compound, system, functional, remark, result
vacuum-separated Hf0.5Zr0.5O2 (101) slab containing 12 cation planes and constructed from the non-centrosymmetric orthorhombic structure (space group Pca2_1), "polar c axis, alternating Hf/Zr planes, (1×2) surface cell, 1 O²⁻ added to the positive face and as many removed from the negative face per 74 Å²", PBEsol on r2SCAN+rVV10 geometries, not checked against measurements, surface energy per unit area (mean of both faces) 1.70 J m⁻²; relative energy ΔE referenced to monoclinic P21/c bulk 381.2 meV per cation; energy of the uncleaved crystal above the bulk monoclinic phase (space group P21/c) 55.2 meV per cation; energy change relative to the bare film per pair of surface charges added (negative = favorable) -2.230 eV; vacuum level of the positively polarized surface relative to the negatively polarized surface 0.85 eV
"freestanding HfO2 membrane with (111) faces and 2 cation layers, derived from the monoclinic P21/c polymorph", before adsorption, HSE06 on r2SCAN+rVV10 geometries, not checked against measurements, surface energy per unit area (mean of both faces) 1.32 J m⁻²; relative energy ΔE referenced to monoclinic P21/c bulk 1001.1 meV per cation; absolute vacuum-level difference between the two surfaces 0.00 eV
"substrate-free ZrO2 film 4 cation layers thick, cut parallel to the (010) plane of the antipolar Pbca crystal", "orientation given in the axes of a 10.1 × 5.3 × 5.1 Å cell, both faces clean", r2SCAN+rVV10, not checked against measurements, surface energy per unit area (mean of both faces) 1.93 J m⁻²; relative energy ΔE referenced to monoclinic P21/c bulk 793.8 meV per cation; energy of the uncleaved crystal above the bulk monoclinic phase (space group P21/c) 21.0 meV per cation; absolute vacuum-level difference between the two surfaces 0.00 eV